Crystal  Space group  System  Method  d(Si–Ge) of the most stretched bond at shear strain γ = 38.5% [angstrom]  d(Si–Ge) of the most stretched bond at shear strain γ = 42% [angstrom]  d(Si–Ge) of the most stretched bond at shear strain γ = 45.5% [angstrom]
silicon  Fd-3m  ordered Ge-for-Si substitution (1 per 8 Si sites), neutral Si₇Ge supercell, space group P-43m, (111)[11-2] shear, all other stress components relaxed  DFT (r2SCAN)  2.480  2.493  2.500